First-principles data

Calculations on the Au_{In} defect in c-In2O3 (6-fold O-coordinated In site, mean distance 2.19 Å, total magnetic moment 1 μB for q = +1 and 0 μB for q = 0, metastable configuration for q = +1) with HSE06 (remark: one charge is never the lowest (negative U); such energies were too low in their lab check) yield a vertical emission energy if radiative (electron capture at charge +1) of 0.44 eV and a vertical photoionization energy (electron release from charge 0) of 2.35 eV.

With r2SCAN, we obtain for interstitial Cu in alpha-Al2O3 [R-3c] (net spin 2 μB at charge +3 and 1 μB at charge +2) (remark: such energies were too low in their lab check) a vertical emission energy if radiative (electron capture at charge +3) of 5.48 eV and a vertical photoionization energy (hole release from charge +3) of 1.67 eV.

With HISS, we obtain for a nearest-neighbor B_{Si}–Pt_{Si} pair in Si (spin-polarized, total moment 1 μB at charge state 0 and 0 μB at charge state -1) (remark: such values missed their lab check) a vertical emission energy if radiative (electron capture at charge 0) of 0.41 eV, a vertical photoionization energy (electron release from charge -1) of 0.63 eV, a vertical emission energy if radiative (hole capture at charge -1) of 0.79 eV and a vertical photoionization energy (hole release from charge 0) of 1.01 eV.

Calculations on a nearest-neighbor Al_{Si}–Al_{Si} pair in 4H-SiC (h-site Si next to h-site Si, N↑ − N↓ equivalent to 1 μB with defect charge -1 and 0 μB with defect charge -2) with r2SCAN (remark: the pair isn't bound at some charges; such energies were too low in their lab check) yield a vertical emission energy if radiative (electron capture at charge -1) of 1.78 eV, a vertical photoionization energy (electron release from charge -2) of 2.18 eV, a vertical emission energy if radiative (hole capture at charge -2) of 0.43 eV and a vertical photoionization energy (hole release from charge -1) of 0.83 eV.

Calculations on a nearest-neighbor S_{O}–V_{O} pair in baddeleyite-type HfO2 (on O bonded to 3 Hf at 2.08 Å on average and O bonded to 3 Hf at 2.08 Å on average, magnetization 1 μB per cell at charge +1 and 0 μB per cell at charge 0, not the lowest-energy form at charge 0) with r2SCAN (remark: the host also self-traps holes; such energies were too low in their lab check) yield a vertical emission energy if radiative (hole capture at charge 0) of 2.86 eV and a vertical photoionization energy (hole release from charge +1) of 4.48 eV.

With r2SCAN, we obtain for the Zn_{Ga} defect in β-Ga2O3 (4-fold O-coordinated Ga site, mean distance 1.84 Å, total magnetic moment 1 μB for q = 0 and 0 μB for q = -1, metastable configuration for q = -1) (remark: such energies were too low in their lab check) a vertical emission energy if radiative (electron capture at charge 0) of 2.08 eV.